Simulation summary

ScS2 in P-1 / r²SCAN+rVV10 / net spin moment: 0.00 μB per atom
GeSiTe3 in P-31m, without spin polarization / r²SCAN+rVV10 / ΔEf: -0.07 eV atom⁻¹
Li3Ba3BeB23 in P4mm / DFT (r2SCAN) / ΔEf: -0.35 eV atom⁻¹
Be4CN4 in P-43m / hybrid DFT (HSE06) / calculated direct band gap: 3.90 eV
AgGaSnO2 in C2/m / r²SCAN+rVV10 / net spin moment: 0.00 μB per atom
Ge3Se7 in P-1 / r²SCAN+rVV10 / volume per atom: 29.7 A^3/atom
TlRb2CsAt4(12-38) surface in R-3m / r²SCAN+rVV10 / E_surf: 0.21 J/m²
Cr2CAs in P63/mmc / DFT (PBEsol) / ρ_calc: 7.27 g cm⁻³ / signed distance to the hull of all other phases (positive above): 63 meV per atom / N(EF): 0.92 per eV per atom